Simulation summary

formula, symmetry, theory, result
K3TlIn2Br6, C2/m, r2SCAN+rVV10, avg. Bader vol. (K) 21.8 Å³; avg. Bader vol. (Tl) 33.3 Å³; avg. Bader vol. (In) 32.4 Å³; avg. Bader vol. (Br) 43.6 Å³
LaO₆RuSc, P312, r²SCAN, avg. Bader vol. (La) 19.3 Å³; avg. Bader vol. (Sc) 8.3 Å³; avg. Bader vol. (Ru) 9.3 Å³; avg. Bader vol. (O) 14.5 Å³
TlCo3O6, C2/m, r2SCAN+U, avg. Bader vol. (Tl) 18.4 Å³; avg. Bader vol. (Co) 7.0 Å³; avg. Bader vol. (O) 11.8 Å³
BHf₅N₄, I4/m, r²SCAN, avg. Bader vol. (Hf) 11.3 Å³; avg. Bader vol. (B) 14.3 Å³; avg. Bader vol. (N) 12.4 Å³
Ba₆IrSr₃, Cmcm, r²SCAN, avg. Bader vol. (Ba) 52.9 Å³; avg. Bader vol. (Sr) 68.7 Å³; avg. Bader vol. (Ir) 49.8 Å³
CrNi₇, P6̄m2, r²SCAN, avg. Bader vol. (Cr) 9.8 Å³; avg. Bader vol. (Ni) 11.0 Å³
Ag₂Au₈In, C2/m, r²SCAN, avg. Bader vol. (Ag) 16.4 Å³; avg. Bader vol. (Au) 19.5 Å³; avg. Bader vol. (In) 17.0 Å³
ThRu4Sb12, Im-3, r²SCAN, avg. Bader vol. (Th) 25.0 Å³; avg. Bader vol. (Ru) 19.1 Å³; avg. Bader vol. (Sb) 25.2 Å³
NaNpRb₂Se₄, P2/m, r2SCAN+rVV10, avg. Bader vol. (Rb) 28.8 Å³; avg. Bader vol. (Na) 9.6 Å³; avg. Bader vol. (Np) 20.1 Å³; avg. Bader vol. (Se) 39.5 Å³
C14H14BrFO, P1, r2SCAN+rVV10, avg. Bader vol. (C) 9.5 Å³; avg. Bader vol. (H) 6.4 Å³; avg. Bader vol. (O) 18.4 Å³; avg. Bader vol. (Br) 35.3 Å³; avg. Bader vol. (F) 14.9 Å³
layered perovskite NaO₄TiY, Pbcm, r²SCAN, avg. Bader vol. (Na) 9.0 Å³; avg. Bader vol. (Y) 12.3 Å³; avg. Bader vol. (Ti) 7.0 Å³; avg. Bader vol. (O) 14.7 Å³
B₆Ba₃F₂O₁₁, P2₁, r²SCAN, avg. Bader vol. (Ba) 24.0 Å³; avg. Bader vol. (B) 1.3 Å³; avg. Bader vol. (O) 13.7 Å³; avg. Bader vol. (F) 17.6 Å³
PS₂ScSe₂, P1̄, r2SCAN+rVV10, avg. Bader vol. (Sc) 10.9 Å³; avg. Bader vol. (P) 12.0 Å³; avg. Bader vol. (Se) 30.3 Å³; avg. Bader vol. (S) 27.8 Å³
Ag₂Ba₅OPt, Cmc2₁, r²SCAN, avg. Bader vol. (Ba) 33.9 Å³; avg. Bader vol. (Pt) 42.6 Å³; avg. Bader vol. (Ag) 49.7 Å³; avg. Bader vol. (O) 19.3 Å³
AuMg₂Y, Cmcm, r²SCAN, avg. Bader vol. (Y) 19.6 Å³; avg. Bader vol. (Mg) 11.3 Å³; avg. Bader vol. (Au) 46.5 Å³
CeIIr, P3̄m1, r2SCAN+rVV10, avg. Bader vol. (Ce) 21.2 Å³; avg. Bader vol. (Ir) 23.6 Å³; avg. Bader vol. (I) 48.0 Å³